First-principles data

formula  symmetry  functional  remark  result
ordered SnSe0.25S0.25Te0.5  Pm, monoclinic  PET-MAD-S 1.6 (machine-learned potential)  -  formation enthalpy -0.35 eV per atom
ordered Mn2FeGe0.5Si0.5  P-4m2, tetragonal  r2SCAN  doubtful: the cell may not be fully relaxed  lattice constant a 4.057 Å; c lattice constant 5.757 Å